Simulation summary

DFT (r2SCAN) run on amorphous-phase InGaZnO₄, O atom (bonded to 1 In and 2 Ga; 3.22 Å from the defect) at an O vacancy holding one H (charge -1; as H on metal; the missing O was bonded to 2 In and 1 Ga; nearest metals In at 1.9 Å, In at 2.5 Å, Ga at 3.1 Å, Ga at 3.7 Å and Ga at 3.8 Å) (remark: not checked against measurements; a learned potential made the glass; it may ionize in a larger cell; metals trap two of the electrons, and in HSE06 such forms are almost never as stable as charge +1; without the cell's charged background, about 0.2 eV higher per unit of positive charge; with the core hole its sign may differ) finished: O 1s binding energy shift in the initial-state approximation, relative to the O mean in the pristine film = -0.12 eV, ΔEB(O 1s, initial state) with respect to the same site in the defect-free cell = -0.12 eV